{"compound": "monoclinic BiSbTe3", "space_group": "P2/m, monoclinic", "system": "Co atom occupying a Bi lattice site, ordered alloy", "method": "HSE06", "distance between Co and its nearest neighbor Te in the -1 charge state [Å]": 2.77, "displacement of Co from the lattice site in charge state -1 [Å]": 0.09, "distance between Co and its nearest neighbor Te in the -2 charge state [Å]": 2.74, "displacement of Co from the lattice site in charge state -2 [Å]": 0.04}